First-principles data

Crystal, Symmetry, System, Theory, Remark, Result
KBa2O6Br, Fm-3m, -, LDA (VWN), -, calculated band-gap energy 1.47 eV
PrNi5, "P6/mmm, No. 191", +2.4% (0001) biaxial strain, PBEsol+SOC, doubtful, max. atomic spin moment ms 1.695 Bohr magnetons